compound, symmetry, system, functional, substitutional energy [eV]
IrCu5Al6, No. 47, "lithium replacing copper (next to 8 Al, 5 Cu and 1 Ir), on 1 of 10 sublattice sites", DFT-PBEsol, 0.05
In2GaAlO6, No. 187, "silicon replacing aluminum, on 1 of 4 sublattice sites", DFT-PBEsol, 1.90